crystal & space group & method & specific surface energy [J/m2] \\
\hline
HgAuTeI (011) & Pmma & r2SCAN+rVV10 & 0.28 \\